Compound; Space group; Functional; Result
tetragonal AsHfRbSe; P4/nmm, no. 129; HSE06; "calculated smallest valence-to-conduction band separation at the same k-point 0.58 eV; calculated electronic band gap Eg with SOC included 0.27 eV"
LuYAl2O6; Pmn21; HSE06; "calculated smallest valence-to-conduction band separation at the same k-point 7.75 eV; calculated electronic band gap Eg with SOC included 7.68 eV; density ρ 6.85 g/cm3; signed distance to the hull of all other phases (positive above) 16 meV per atom"
tetragonal InN4SbZn2; I-4, no. 82; HSE06; "calculated smallest valence-to-conduction band separation at the same k-point 1.22 eV; calculated electronic band gap Eg with SOC included 1.22 eV"
monoclinic Al5As3Se3; Cm, no. 8; HSE06; calculated smallest valence-to-conduction band separation at the same k-point 2.00 eV